[r2SCAN] Fe3NPt in R-3m, substitutional P on the N site, site fraction 1/7: density of states within about 0.4 eV of the Fermi level = 0.641 states/eV per atom, spin polarisation near the Fermi level = -70.16 %, net spin moment of the cell = 61.36 μB, largest spin moment on one atom = 2.806 μB